DFT results

β-Ga2O3 (C2/m), N on O's site, threefold (two tetrahedral Ga neighbors) O site, charge +1, N relaxed off the site | PBEsol | minimum principal value of the onsite force-constant tensor Φ_ii of the nitrogen atom: 18.4 eV/Å² | intermediate principal value of the onsite force-constant tensor Φ_ii of the nitrogen atom: 20.3 eV/Å² | on-site force constant of N along the stiffest direction: 20.5 eV/Å²
amorphous In-Ga-Zn oxide (In:Ga:Zn = 3:1:1), In atom (bonded to 5 O at 2.12 to 2.17 Å), defect-free, quenched sample 1 | LAK on r2SCAN geometries (remark: such values missed their lab check, which had only other elements; a learned potential made the glass; the sign means little, as η is near 1) | ¹¹⁵In quadrupolar coupling constant C_Q: -143 MHz
polar orthorhombic (Pca21) Hf0.5Zr0.5O2 with Mg on 3.12% of the cation sites and compensating vacancies on 1.56% of the O sites, (001) film at -1% biaxial strain, one quasi-random Zr16Hf15MgO63 cell, uniform polarization reversal with the polar and spacer layers swapping roles | r2SCAN+rVV10 (remark: not checked against measurements) | polarisation switching barrier: 59.3 meV per formula unit | energy difference between the reversed and initial states at fixed dopant positions: 21.2 meV per formula unit | spontaneous polarization P_s (half the switched charge along c): 53.5 μC/cm2
Ni6Si2B (P-62m), relaxed using the r2SCAN functional | r2SCAN + Boltzmann transport with a constant mean free path (remark: this method missed its lab check; so anisotropic that a polycrystal's value can lie far from the mean) | ordinary R_H at 295 K (H ∥ a, low-field limit, negative if electron-like): 2.16 ×10⁻¹⁰ m³/C | low-field ordinary Hall coefficient R_H at 295 K for B ∥ c: -2.15 ×10⁻¹⁰ m³/C | orientationally averaged weak-field ordinary Hall coefficient at 295 K: 0.724 ×10⁻¹⁰ m³/C
4H-SiC, N-N pair (N_C–N_i), 4H polytype, charge +1, spin 1/2, on the quasi-cubic site of C, about Cs symmetry, nucleus: Si with 1 N at 1.72 Å and 3 C at 1.84 to 1.90 Å, 2.51 Å from the atom with the most spin | PBEsol on HSE06 geometries (remark: the isotropic part lacks core polarization) | A_iso(²⁹Si): -75.3 MHz | b(²⁹Si) (A∥ = a + 2b): -4.47 MHz
initially bare GaN(10-10), after adsorbing 4.1 HF per nm², 0.99 nm² cell | r2SCAN+rVV10 | pre-modification mean Bader charge of surface N that becomes bonded to 1 added H: -1.59 e | q_N from Bader analysis, averaged over surface N with 1 bonded added H, after modification: -1.50 e | pre-modification average N–Ga back-bond distance (bonds that remain unbroken) at surface N sites that bind 1 added H: 1.858 Å | final mean length of surviving N–Ga back bonds at surface N coordinated by 1 added H: 1.940 Å
free pair of neutral sodium and rubidium atoms, lowest-lying state found, measured from the free-atom dissociation limit | scalar-relativistic PBE0 (remark: not checked against measurements) | pair potential V(r) at r = 1.1 Å: 56.50 eV | pair potential V(r) at r = 1.2 Å: 40.22 eV | pair potential V(r) at r = 1.3 Å: 28.58 eV | pair potential V(r) at r = 1.4 Å: 20.22 eV | pair potential V(r) at r = 1.5 Å: 14.26 eV | pair potential V(r) at r = 1.6 Å: 10.07 eV
diamond cubic Si, Al-Fe pair (Al_Si–Fe_i), charge +1, spin 2, about Cs symmetry, nucleus: Si with 3 Si at 2.35 to 2.36 Å, 1 Al at 2.46 Å and 1 Fe at 2.80 Å, 2.8 Å from the atom with the most spin | r2SCAN on HSE06 geometries (remark: the isotropic part lacks core polarization) | A_iso(²⁹Si): -10.5 MHz | b(²⁹Si) (A∥ = a + 2b): -0.96 MHz
amorphous Si3N4 with 4.3 NH2 and 4.3 NH per nm², reaction [C6H5S]* + HfCp(NMe2)3 → NMe2* + [C6H5S]Hf(C5H5)(NMe2)2 (HfCp(NMe2)3 = (cyclopentadienyl)tris(dimethylamido)hafnium) at a full inhibitor layer of benzenethiol (bound by PhSH + NH2* → C6H5S* + NH3; 3.4 per nm²), 1.16 nm² cell, gas at 10 Pa | transition-state theory on r2SCAN+rVV10 (remark: not checked against measurements; from a constrained structure, not a true saddle; its edge-sharing tetrahedra may be unusually reactive; one patch of a glass that a learned potential made; the final products' energy is unknown; the slab has a lower form; with estimated vibrations) | log10 of the net rate per site in s⁻¹ at 150 °C, for this reaction in the absence of competing ones: -64.1 | log10 of the net rate per site in s⁻¹ at 250 °C, for this reaction in the absence of competing ones: -52.7 | log10 of the net rate per site in s⁻¹ at 350 °C, for this reaction in the absence of competing ones: -44.9
PbCa3 (Pm-3m), relaxed using the r2SCAN functional | PBEsol + Boltzmann transport with a constant mean free path (remark: not checked against measurements; it has a gap, or nearly one, in some functional, so may be no metal; the lattice has imaginary phonons at 295 K in one or more functionals) | [ρ(B) − ρ(0)]/ρ(0) (orbital, B ⊥ J, mean of three axes, Bλ = 100 T nm): 5.2 % | [ρ(B) − ρ(0)]/ρ(0) (orbital, B ⊥ J, mean of three axes, Bλ = 1000 T nm): 150 % | longitudinal orbital MR ratio [ρ(B) − ρ(0)]/ρ(0) at Bℓ = 100 T nm, three-axis mean: 2.9 % | longitudinal orbital MR ratio [ρ(B) − ρ(0)]/ρ(0) at Bℓ = 1000 T nm, three-axis mean: 23 %
bond cleavage in isolated SiF(NH2)⁻ giving SiF⁻ + NH2 | ωB97M-V//ωB97X-D3(BJ) (remark: not checked against measurements; the ion is at best metastable) | D(0 K): 3.55 eV
M-phase (P21/c) HfO2 (110) film with 8 layers of metal ions and vacuum on both sides, with 3 adsorbed HCl per face in a 38 Å² surface unit cell | one-shot HSE06 on r2SCAN+rVV10 orbitals and geometries (remark: not checked against measurements) | surface formation energy (mean of both faces, relative to the crystal and free HCl at 0 K): -0.10 J/m2 | ΔE vs. bulk m-phase (P21/c) and free HCl at 0 K: -29.6 meV per cation | binding energy per adsorbed HCl relative to the pristine film (negative for favorable binding): -1.273 eV
initially bare anatase TiO2(101), after replacing 7.8 O per nm² by S, reaction O(surface) + 1/2 S2(g) → S(surface) + 1/2 O2(g), surface unit cell of 1.16 nm² | HSE06//r2SCAN+rVV10 (remark: not checked against measurements) | average reaction energy from zero to this coverage: 2.21 eV
OH-terminated wz-CoO(0001), 5.7 bridge-bonded OH per nm², a model for cobalt's native oxide, reaction O-H* + Hf(OiPr)4 → O-Hf(OiPr)3* + iPrOH (Hf(OiPr)4 = tetraisopropoxohafnium), 10 Pa gas pressure, 1.40 nm² cell | transition-state theory on optB88-vdW//r2SCAN+rVV10 (remark: not checked against measurements; this method nearly closes the oxide's gap) | Arrhenius desorption energy E_des of the gaseous product, T = 250 °C: 0.60 eV | 250 °C desorption rate constant of the gaseous product, as log10(k/s⁻¹): 11.4
gas-phase reaction [LaPh3]2 → 2 LaPh3 | a collision-limit estimate on PBE0-D3(BJ) (remark: not checked against measurements) | upper limit of log10 k∞ (k∞ in s⁻¹) at 200 °C: -5.4 | upper limit of log10 k∞ (k∞ in s⁻¹) at 300 °C: -0.6 | upper limit of log10 k∞ (k∞ in s⁻¹) at 400 °C: 2.9
reaction CH2C(CH2)NCCHN* → CH2C(CH2)NC* + HCN* on Ni-terminated δ-Ni2Si(100) (axes b < a < c) | harmonic transition-state theory on optB88-vdW//rev-vdW-DF2 (remark: the same calculation in rev-vdW-DF2 missed its lab check on barriers) | log10 of the forward rate coefficient in s⁻¹ at 200 °C: 1.5 | log10 of the forward rate coefficient in s⁻¹ at 300 °C: 3.7 | log10 of the forward rate coefficient in s⁻¹ at 400 °C: 5.3 | log10 of the reverse reaction rate per site in s⁻¹ at unit coverages and 300 °C: 4.4
V_O near the interface of orthorhombic Hf0.5Zr0.5O2 with its (100) face on amorphous SiO2, 1.8 Å into the amorphous SiO2 from interface 1, total charge 0, reaction: Si-Si + a free H atom → Si• + H-Si, or a bridge of H | LC-ωPBE (remark: one path at one site in one model; an end point may not be fully relaxed; may include a change elsewhere in the stack; the path dips below its end; not checked against measurements) | energy of the final state relative to the neutral site alone and a free H atom: -0.26 eV
amorphous In-Ga-Zn oxide (In:Ga:Zn = 3:1:2), In atom (bonded to 5 O at 2.06 to 2.22 Å), defect-free, quenched sample 3 | r2SCAN with semicore states (remark: such values missed their lab check, which had only other elements; a learned potential made the glass) | ¹¹⁵In quadrupolar coupling constant C_Q: 221 MHz
RP-type layered perovskite Sr2TiO4, (001) film clamped to the lattice of SrVO3, space group I4/mmm, the ideal Ruddlesden-Popper cell's axes a ≤ b | LDA (remark: not checked against measurements) | lattice constant a: 3.776 Å | b lattice parameter: 3.776 Å | c-axis length: 12.503 Å | V/f.u.: 89.15 Å³ | average bond angle at the anions bridging octahedra: 180.0 °
N_O defect in a-In-Zn-O (In/Zn = 1/1), fourfold oxygen site, bonds before substitution 1.92, 1.96 and 2.04 Å to Zn and 2.21 Å to In, ε_F at the CBM, ½N2 and ½O2 as references | HSE06 (relaxed in HSE06) (remark: a learned potential made the glass; not checked against measurements, and a related check on crystals missed; one site in one model; includes a lasting rearrangement of the glass) | defect formation energy E^f[X^q] for q = +1: 4.53 eV
near-surface diffusion of N away from the bulk in Ni/Si-terminated NiSi(111), axes b < a < c, the most weakly bound atom of an adsorbed layer of 5.2 N atoms/nm² (4 per cell), with the others left on the surface, from its most stable site up to 2.15 Å deep to that on the surface | BEEF-vdW on rescaled rev-vdW-DF2 geometries (remark: not checked against measurements; the layer reconstructs the surface, and other reconstructions may be lower) | E_a (overall, without ZPE): 0.34 eV
RP-type layered perovskite Ca4Sn3O10, stress-free, space group P21/c, the ideal Ruddlesden-Popper cell's axes a ≤ b, single domain at 0 K and fixed strain | r2SCAN+rVV10 with PBEsol's Born charges and ε∞ (remark: not checked against measurements; the Ruddlesden-Popper cell can't hold tilts that may lower it) | differential permittivity along c averaged over fields from −1 to +1 MV/cm: 14.6 | induced polarization along c at 1 MV/cm: 1.21 μC/cm2 | dielectric energy density at an applied field of 1 MV/cm in the c direction: 0.60 J/cm³
gas-phase dissociation AlH(OMe) → AlH + OCH3 | PBE0-D3(BJ)//ωB97X-D3(BJ) (remark: not checked against measurements) | BDE(0 K): 3.38 eV
organosilicate glass (SiCOH) with CH2 as a quarter of its bridges (modelled as Si32C16O48H32), reaction Si-O + H2 → Si-H + H-O of one molecule with one Si-O bond, at one 1.62 Å bond picked for a low product, with the attacked Si bonded to 4 O, and the leaving O to 2 Si at an angle of 162° to the bond, at the transition state | r2SCAN+rVV10 (remark: the glass is a bond-switching model) | imaginary vibrational frequency with the remaining glass atoms frozen: 948 1/cm | leaving-group distance d(Si–O_lg) at the attacked Si: 1.88 Å | separation between the Si under attack and the incoming molecule's attacking H: 1.68 Å | distance of the transferred hydrogen from the incoming molecule's attacking hydrogen: 1.14 Å | O(leaving)–H(transferred) distance: 1.12 Å